DFT results

Crystal; Space group; Functional; Calculated direct band gap [eV]
GeLi2S2Se2Sr; #42; DSH; 3.589